Relaxed structures from a DFT study of Ni on Si's site at the perfect 60° dislocation in Si (Fd-3m)

They can include metastable forms and reference structures, such as a clean host or a free molecule. Learned potentials proposed many of the starting structures, and made any amorphous part.

The defect in the dipole's cell (NiSi575, net moment 2 μB), relaxed in r2SCAN:
576
Lattice="18.2425 -18.9558 -1.0481 21.6862 18.9558 0.6063 0 0 15.3992" pbc="T T T"
Si 23.825 -0.404 -0.178
Si 25.964 0.441 -0.192
Si 17.629 -2.757 -0.06
Si 19.822 -16.202 0.006
Si 22.108 -15.403 0.02
Si 15.479 -3.593 0.006
Si 22.107 -3.559 -0.031
Si 24.316 -2.741 -0.011
Si 15.481 -15.433 0.063
Si 15.635 -13.082 0.131
Si 22.274 -13.034 0.07
Si 17.841 -12.251 0.086
Si 24.549 -12.27 0.112
Si 17.888 -9.89 0.104
Si 24.595 -9.875 0.109
Si 20.1 -9.085 0.081
Si 13.497 -6.83 0.142
Si 20.048 -6.722 0.051
Si 26.844 -6.648 0.124
Si 15.64 -5.947 0.085
Si 22.26 -5.925 0.051
Si 29.096 -3.304 0.142
Si 11.297 -3.176 0.14
Si 13.536 -9.149 0.171
Si 26.852 -9.074 0.17
Si 29.097 -5.758 0.188
Si 11.336 -9.88 0.337
Si 31.538 -2.633 0.35
Si 10.895 -0.926 0.328
Si 32.229 -0.323 0.443
Si 9.122 -6.142 0.477
Si 38.794 -0.427 0.507
Si 34.504 0.397 0.513
Si 6.905 -6.785 0.598
Si 9.142 -3.856 0.585
Si 34.948 2.733 0.725
Si 4.98 -2.755 0.751
Si 30.793 3.843 0.893
Si 33.023 6.769 0.876
Si 5.432 -0.417 0.964
Si 7.708 0.309 1.036
Si 1.145 0.411 0.969
Si 30.808 6.128 0.997
Si 8.403 2.62 1.132
Si 28.586 9.866 1.134
Si 29.046 0.916 1.151
Si 28.639 3.164 1.338
Si 10.846 3.293 1.343
Si 10.848 5.747 1.299
Si 26.435 6.814 1.334
Si 13.093 9.065 1.318
Si 26.383 9.132 1.299
Si 21.909 9.791 1.304
Si 24.271 13.041 1.337
Si 24.294 5.93 1.394
Si 13.102 6.64 1.366
Ni 19.793 9.032 1.414
Si 15.351 9.864 1.383
Si 22.056 12.174 1.375
Si 15.391 12.258 1.373
Si 17.663 13.023 1.411
Si 24.444 15.4 1.41
Si 22.312 2.742 1.55
Si 15.64 2.751 1.502
Si 17.86 3.577 1.525
Si 24.462 3.578 1.476
Si 17.723 5.968 1.451
Si 19.96 6.78 1.482
Si 17.829 15.39 1.461
Si 20.116 16.185 1.47
Si 13.983 -0.442 1.675
Si 20.541 -0.411 1.732
Si 16.128 0.405 1.667
Si 22.72 0.401 1.74
Si 27.186 -0.294 1.757
Si 18.757 -15.4 1.943
Si 18.757 -3.566 1.881
Si 25.545 -3.499 1.947
Si 14.381 -2.798 1.924
Si 20.942 -2.76 1.872
Si 16.521 -16.238 1.966
Si 18.929 -13.039 2
Si 21.168 -12.238 1.996
Si 21.219 -9.87 2.006
Si 16.793 -9.097 2.035
Si 23.458 -9.08 2.024
Si 16.736 -6.743 2.01
Si 23.42 -6.7 1.987
Si 18.921 -5.927 1.968
Si 25.655 -5.884 2.026
Si 12.367 -3.9 2.044
Si 27.786 -2.608 2.002
Si 14.575 -12.262 2.064
Si 14.609 -9.924 2.092
Si 27.977 -9.92 2.114
Si 30.23 -6.619 2.139
Si 12.433 -6.184 2.119
Si 32.519 -5.88 2.245
Si 10.23 -9.161 2.3
Si 32.638 -3.494 2.282
Si 34.986 -2.761 2.346
Si 31.169 0.713 2.265
Si 10.226 -6.86 2.362
Si 35.5 -0.43 2.435
Si 5.849 -5.968 2.542
Si 8.119 -2.953 2.543
Si 37.77 0.379 2.451
Si 5.931 -3.641 2.643
Si 33.955 3.614 2.668
Si 10.846 -0.896 2.774
Si 31.751 2.937 2.759
Si 34.055 5.944 2.772
Si 2.188 -0.405 2.892
Si 4.477 0.402 2.932
Si 8.567 -0.67 2.956
Si 4.954 2.74 2.991
Si 29.714 6.828 2.972
Si 29.688 9.131 3.029
Si 7.301 3.464 3.059
Si 7.422 5.856 3.094
Si 27.549 6.048 3.24
Si 9.712 6.6 3.2
Si 23.059 9.065 3.249
Si 18.726 9.814 3.248
Si 11.966 9.903 3.225
Si 25.255 9.927 3.194
Si 25.324 12.252 3.247
Si 12.154 2.627 3.324
Si 14.293 5.881 3.312
Si 23.187 6.716 3.319
Si 16.478 9.078 3.323
Si 18.765 12.193 3.319
Si 20.999 13.006 3.311
Si 25.559 2.794 3.419
Si 14.402 3.499 3.39
Si 27.645 3.723 3.371
Si 21.012 5.886 3.384
Si 16.527 6.7 3.355
Si 21.187 15.372 3.378
Si 23.428 16.211 3.363
Si 12.691 0.308 3.503
Si 18.997 2.75 3.471
Si 21.188 3.533 3.468
Si 17.224 -0.421 3.634
Si 19.389 0.401 3.628
Si 23.929 -0.393 3.689
Si 26.095 0.486 3.686
Si 22.11 -3.554 3.818
Si 17.636 -2.766 3.797
Si 24.327 -2.741 3.842
Si 19.822 -16.2 3.855
Si 15.466 -15.433 3.898
Si 22.105 -15.396 3.868
Si 22.273 -13.03 3.918
Si 17.84 -12.252 3.933
Si 20.1 -9.085 3.929
Si 20.049 -6.719 3.897
Si 15.638 -5.955 3.94
Si 22.263 -5.922 3.899
Si 15.488 -3.599 3.851
Si 11.218 -2.998 3.853
Si 15.63 -13.078 3.969
Si 24.547 -12.267 3.959
Si 17.888 -9.891 3.953
Si 24.594 -9.874 3.958
Si 13.539 -9.182 4.049
Si 26.85 -9.075 4.019
Si 13.509 -6.871 4.046
Si 26.84 -6.651 3.974
Si 29.09 -5.762 4.034
Si 29.081 -3.312 3.984
Si 11.332 -9.905 4.192
Si 31.505 -2.639 4.189
Si 32.059 -0.303 4.205
Si 9.127 -6.098 4.312
Si 34.403 0.409 4.322
Si 6.911 -6.759 4.436
Si 9.132 -3.799 4.407
Si 38.806 -0.438 4.359
Si 5.011 -2.751 4.617
Si 34.923 2.734 4.559
Si 33.013 6.742 4.733
Si 1.133 0.414 4.811
Si 30.801 3.784 4.768
Si 5.534 -0.425 4.855
Si 30.799 6.082 4.859
Si 7.879 0.288 4.973
Si 8.435 2.625 4.993
Si 28.572 9.889 4.967
Si 26.421 6.856 5.128
Si 26.356 9.165 5.105
Si 10.86 3.299 5.202
Si 10.851 5.749 5.154
Si 24.296 5.938 5.24
Si 13.101 6.638 5.217
Si 13.085 9.062 5.174
Si 19.812 9.068 5.224
Si 15.337 9.862 5.238
Si 22.024 9.868 5.206
Si 22.086 12.229 5.232
Si 15.391 12.251 5.225
Si 24.296 13.058 5.201
Si 15.614 2.726 5.348
Si 28.716 2.983 5.324
Si 24.45 3.583 5.332
Si 17.676 5.909 5.293
Si 19.889 6.704 5.292
Si 17.667 13.002 5.252
Si 17.836 15.373 5.305
Si 24.468 15.413 5.274
Si 20.117 16.175 5.313
Si 22.308 2.738 5.403
Si 17.829 3.542 5.374
Si 13.844 -0.502 5.498
Si 16.011 0.377 5.502
Si 20.553 -0.415 5.563
Si 22.721 0.399 5.562
Si 18.761 -3.571 5.735
Si 20.944 -2.762 5.723
Si 27.248 -0.321 5.681
Si 16.507 -16.236 5.807
Si 18.75 -15.404 5.79
Si 18.925 -13.043 5.849
Si 21.166 -12.242 5.847
Si 23.416 -6.705 5.839
Si 18.928 -5.93 5.819
Si 12.289 -3.738 5.807
Si 25.542 -3.509 5.801
Si 14.376 -2.811 5.762
Si 14.592 -12.276 5.919
Si 21.217 -9.873 5.857
Si 16.798 -9.096 5.885
Si 23.457 -9.085 5.875
Si 16.744 -6.741 5.861
Si 12.381 -6.064 5.934
Si 25.651 -5.892 5.879
Si 27.789 -2.64 5.862
Si 14.625 -9.949 5.951
Si 27.975 -9.916 5.966
Si 30.23 -6.613 5.987
Si 10.225 -9.145 6.135
Si 32.519 -5.87 6.091
Si 32.64 -3.479 6.122
Si 10.214 -6.843 6.199
Si 34.988 -2.761 6.183
Si 35.462 -0.422 6.242
Si 31.37 0.655 6.222
Si 37.751 0.381 6.279
Si 5.875 -5.96 6.401
Si 8.184 -2.951 6.417
Si 29.092 0.883 6.405
Si 5.98 -3.63 6.507
Si 33.999 3.623 6.531
Si 31.813 2.937 6.633
Si 34.072 5.95 6.627
Si 2.168 -0.397 6.724
Si 4.438 0.416 6.743
Si 4.953 2.747 6.834
Si 29.704 6.848 6.81
Si 8.769 -0.727 6.914
Si 7.301 3.48 6.9
Si 7.421 5.867 6.939
Si 29.682 9.148 6.862
Si 9.711 6.606 7.05
Si 27.573 3.892 7.133
Si 27.5 6.175 7.056
Si 23.127 9.081 7.127
Si 11.962 9.908 7.079
Si 25.312 9.909 7.074
Si 25.354 12.246 7.105
Si 12.154 2.594 7.183
Si 14.395 3.485 7.243
Si 14.285 5.87 7.165
Si 21.013 5.913 7.224
Si 16.519 6.686 7.204
Si 23.196 6.729 7.167
Si 16.478 9.067 7.167
Si 18.715 9.85 7.172
Si 18.768 12.218 7.179
Si 21.006 13.02 7.17
Si 21.18 15.381 7.231
Si 23.416 16.221 7.207
Si 18.998 2.747 7.319
Si 25.562 2.792 7.257
Si 21.182 3.553 7.31
Si 17.221 -0.419 7.449
Si 12.753 0.279 7.426
Si 23.826 -0.408 7.528
Si 19.398 0.399 7.459
Si 25.963 0.441 7.51
Si 17.625 -2.762 7.64
Si 19.822 -16.202 7.705
Si 22.109 -15.403 7.719
Si 15.475 -3.598 7.705
Si 22.106 -3.561 7.67
Si 24.316 -2.743 7.692
Si 15.481 -15.434 7.761
Si 15.635 -13.082 7.83
Si 22.275 -13.034 7.77
Si 17.841 -12.251 7.785
Si 24.55 -12.27 7.813
Si 17.887 -9.891 7.803
Si 24.596 -9.875 7.811
Si 20.099 -9.086 7.781
Si 13.494 -6.832 7.841
Si 20.047 -6.723 7.75
Si 26.844 -6.649 7.825
Si 15.637 -5.951 7.784
Si 22.259 -5.926 7.751
Si 29.097 -3.305 7.842
Si 11.297 -3.179 7.84
Si 13.532 -9.15 7.868
Si 26.853 -9.075 7.873
Si 29.097 -5.758 7.889
Si 11.33 -9.88 8.033
Si 31.539 -2.633 8.049
Si 10.892 -0.93 8.029
Si 32.229 -0.324 8.143
Si 9.123 -6.142 8.176
Si 38.794 -0.427 8.206
Si 34.504 0.396 8.21
Si 6.908 -6.784 8.296
Si 9.142 -3.857 8.283
Si 34.948 2.732 8.424
Si 4.989 -2.747 8.45
Si 30.794 3.843 8.592
Si 33.022 6.77 8.574
Si 5.435 -0.412 8.664
Si 7.71 0.31 8.735
Si 1.145 0.411 8.668
Si 30.808 6.129 8.696
Si 8.402 2.62 8.832
Si 28.589 9.866 8.83
Si 29.046 0.916 8.85
Si 28.64 3.164 9.037
Si 10.845 3.291 9.044
Si 10.845 5.745 9
Si 26.435 6.818 9.033
Si 13.091 9.061 9.022
Si 26.39 9.136 8.994
Si 24.298 13.066 9.04
Si 17.679 5.914 9.143
Si 24.293 5.935 9.093
Si 13.098 6.635 9.067
Si 19.891 6.709 9.144
Si 19.833 9.071 9.107
Si 15.347 9.862 9.085
Si 22.042 9.875 9.063
Si 22.092 12.234 9.085
Si 15.392 12.256 9.073
Si 17.666 13.016 9.107
Si 24.456 15.417 9.111
Si 15.625 2.727 9.201
Si 17.833 3.548 9.223
Si 24.46 3.583 9.174
Si 17.832 15.386 9.158
Si 20.118 16.185 9.168
Si 22.31 2.749 9.252
Si 13.976 -0.457 9.375
Si 20.54 -0.413 9.432
Si 16.115 0.389 9.366
Si 22.717 0.406 9.442
Si 27.187 -0.295 9.456
Si 18.757 -15.4 9.642
Si 18.755 -3.568 9.581
Si 25.546 -3.5 9.647
Si 14.375 -2.808 9.625
Si 20.94 -2.761 9.572
Si 16.521 -16.238 9.665
Si 18.929 -13.039 9.699
Si 21.168 -12.238 9.695
Si 21.218 -9.87 9.706
Si 16.791 -9.098 9.733
Si 23.457 -9.08 9.724
Si 16.735 -6.744 9.71
Si 23.42 -6.7 9.687
Si 18.92 -5.929 9.667
Si 25.655 -5.884 9.726
Si 12.362 -3.907 9.745
Si 27.787 -2.609 9.702
Si 14.574 -12.262 9.763
Si 14.605 -9.925 9.79
Si 27.981 -9.921 9.818
Si 30.232 -6.62 9.839
Si 12.431 -6.189 9.819
Si 32.521 -5.881 9.946
Si 10.231 -9.163 9.999
Si 32.64 -3.494 9.982
Si 34.986 -2.76 10.041
Si 31.17 0.713 9.964
Si 10.225 -6.863 10.062
Si 35.501 -0.429 10.132
Si 37.771 0.38 10.15
Si 5.862 -5.963 10.245
Si 8.124 -2.95 10.243
Si 5.938 -3.637 10.344
Si 33.955 3.614 10.366
Si 10.847 -0.897 10.475
Si 31.751 2.938 10.458
Si 34.054 5.945 10.47
Si 2.19 -0.399 10.593
Si 4.479 0.405 10.633
Si 8.568 -0.669 10.656
Si 4.955 2.743 10.692
Si 29.715 6.828 10.671
Si 29.692 9.131 10.728
Si 7.302 3.466 10.76
Si 7.424 5.857 10.795
Si 27.55 6.048 10.938
Si 9.714 6.6 10.902
Si 11.973 9.903 10.931
Si 25.306 9.936 10.914
Si 12.154 2.627 11.025
Si 14.293 5.881 11.014
Si 23.191 6.727 11.017
Si 16.489 9.075 11.023
Si 23.135 9.081 10.98
Si 18.727 9.86 11.043
Si 18.775 12.228 11.033
Si 25.342 12.262 10.951
Si 21.015 13.028 11.023
Si 25.561 2.794 11.115
Si 14.401 3.497 11.09
Si 27.646 3.723 11.069
Si 21.005 5.923 11.082
Si 16.528 6.695 11.057
Si 21.19 15.388 11.083
Si 23.433 16.219 11.066
Si 12.691 0.307 11.203
Si 18.996 2.752 11.17
Si 21.177 3.564 11.158
Si 17.224 -0.421 11.333
Si 19.387 0.404 11.328
Si 23.928 -0.391 11.387
Si 26.095 0.486 11.384
Si 22.11 -3.554 11.517
Si 17.634 -2.765 11.496
Si 24.326 -2.74 11.541
Si 19.822 -16.198 11.556
Si 15.465 -15.433 11.598
Si 22.105 -15.395 11.569
Si 22.273 -13.029 11.619
Si 17.839 -12.252 11.633
Si 20.098 -9.085 11.629
Si 20.049 -6.719 11.597
Si 15.638 -5.956 11.64
Si 22.262 -5.922 11.598
Si 15.488 -3.601 11.551
Si 11.22 -2.998 11.554
Si 15.629 -13.077 11.669
Si 24.547 -12.266 11.659
Si 17.886 -9.891 11.652
Si 24.594 -9.874 11.657
Si 13.539 -9.183 11.75
Si 26.85 -9.075 11.719
Si 13.509 -6.872 11.746
Si 26.84 -6.651 11.673
Si 29.091 -5.762 11.734
Si 29.081 -3.312 11.682
Si 11.332 -9.905 11.892
Si 31.505 -2.638 11.888
Si 32.059 -0.302 11.905
Si 9.132 -6.096 12.015
Si 34.403 0.409 12.021
Si 6.917 -6.757 12.14
Si 9.134 -3.798 12.109
Si 38.807 -0.431 12.061
Si 5.015 -2.747 12.317
Si 34.923 2.735 12.258
Si 33.013 6.742 12.433
Si 1.135 0.417 12.513
Si 30.801 3.784 12.468
Si 5.537 -0.422 12.555
Si 30.799 6.083 12.559
Si 7.881 0.291 12.674
Si 8.438 2.627 12.694
Si 28.595 9.89 12.677
Si 26.426 6.856 12.827
Si 26.388 9.166 12.817
Si 10.864 3.302 12.903
Si 10.857 5.753 12.856
Si 24.301 5.936 12.933
Si 13.111 6.642 12.921
Si 13.109 9.066 12.88
Si 22.052 9.876 12.912
Si 22.097 12.237 12.941
Si 15.396 12.256 12.927
Si 24.306 13.064 12.902
Si 15.619 2.732 13.048
Si 28.717 2.983 13.023
Si 24.453 3.583 13.027
Si 17.684 5.919 12.999
Si 19.895 6.721 13.011
Si 19.84 9.088 12.993
Si 15.374 9.866 12.951
Si 17.664 13.024 12.953
Si 17.835 15.389 13.008
Si 24.473 15.418 12.976
Si 20.118 16.184 13.017
Si 22.304 2.755 13.093
Si 17.833 3.55 13.074
Si 13.847 -0.499 13.198
Si 16.013 0.382 13.201
Si 20.553 -0.411 13.262
Si 22.718 0.41 13.255
Si 18.762 -3.569 13.434
Si 20.944 -2.759 13.422
Si 27.248 -0.321 13.379
Si 16.506 -16.234 13.508
Si 18.749 -15.403 13.491
Si 18.924 -13.042 13.549
Si 21.165 -12.241 13.547
Si 23.416 -6.705 13.538
Si 18.929 -5.928 13.518
Si 12.291 -3.737 13.508
Si 25.542 -3.509 13.499
Si 14.378 -2.808 13.462
Si 14.592 -12.275 13.62
Si 21.215 -9.872 13.555
Si 16.798 -9.095 13.585
Si 23.455 -9.085 13.574
Si 16.745 -6.74 13.561
Si 12.384 -6.062 13.635
Si 25.651 -5.892 13.578
Si 27.789 -2.639 13.56
Si 14.626 -9.949 13.652
Si 27.978 -9.915 13.663
Si 30.23 -6.612 13.686
Si 10.234 -9.145 13.84
Si 32.518 -5.869 13.791
Si 32.638 -3.478 13.822
Si 10.217 -6.842 13.901
Si 34.985 -2.755 13.886
Si 35.461 -0.418 13.944
Si 31.37 0.656 13.922
Si 37.75 0.383 13.981
Si 5.875 -5.96 14.102
Si 8.184 -2.95 14.118
Si 29.092 0.883 14.104
Si 5.979 -3.63 14.209
Si 33.999 3.623 14.231
Si 31.813 2.938 14.332
Si 34.072 5.95 14.327
Si 2.172 -0.393 14.425
Si 4.44 0.417 14.443
Si 4.954 2.748 14.534
Si 29.706 6.848 14.512
Si 8.77 -0.725 14.614
Si 7.302 3.481 14.6
Si 7.422 5.867 14.639
Si 29.693 9.148 14.57
Si 9.713 6.607 14.749
Si 27.573 3.892 14.833
Si 27.501 6.174 14.756
Si 23.134 9.07 14.831
Si 11.967 9.909 14.775
Si 25.32 9.908 14.776
Si 25.353 12.242 14.809
Si 12.162 2.602 14.885
Si 14.406 3.498 14.944
Si 14.305 5.885 14.869
Si 21.016 5.927 14.944
Si 16.545 6.71 14.915
Si 23.206 6.719 14.86
Si 16.544 9.09 14.895
Si 18.77 12.248 14.879
Si 21.007 13.034 14.871
Si 21.186 15.391 14.932
Si 23.42 16.226 14.908
Si 19.003 2.758 15.019
Si 25.562 2.791 14.955
Si 21.188 3.558 15.011
Si 18.809 9.893 14.972
Si 17.225 -0.412 15.148
Si 12.757 0.286 15.126
Si 19.402 0.406 15.159
